Simulation summary

1. AgGaTe2 [I-42d], +3% biaxial strain in the (110) plane, other dimensions held: DFT (PBEsol) lowest optical phonon frequency at Γ (imaginary shown as negative) 36.48 cm-1